Simulation summary

Cu2HgGeS3Se (Cm, No. 8) / N12 / theoretical bandgap 0.20 eV
RbGdTe4 (rubidium gadolinium telluride) (P4/nbm, No. 125), (100) surface, film 13.5 angstroms in thickness / DFT-r2SCAN / theoretical bandgap 1.06 eV
Rh-Pt compound Rh2Pt (I4/mmm, No. 139), (100) surface, film 9.5 angstroms in thickness / DFT-HSE06 / theoretical bandgap 0.00 eV
Ca-Au-In compound CaAuIn (Pnma, No. 62), (100) surface, film 7.3 angstroms in thickness / v2-sregTM / theoretical bandgap 0.00 eV
kesterite copper zinc silicon sulfide (I-4, No. 82) / DFT (LDA) / theoretical bandgap 1.51 eV; vs expt.: Cu2ZnSiS4 (orthorhombic, wurtzite-derived, Pmn21): band gap = 3.04 eV
YCo2Zn (R3m), (11-20) surface, 6.0 Å film / DFT-HSE06 / theoretical bandgap 0.00 eV
GdAl2Si2 (gadolinium aluminum silicide) (P-3m1, No. 164), (11-20) surface, film 4.2 angstroms in thickness / DFT-HSE06 / theoretical bandgap 0.00 eV
Y-Rh-Pd compound Y2RhPd (Fm-3m, No. 225) / DFT-HSE06 / theoretical bandgap 0.00 eV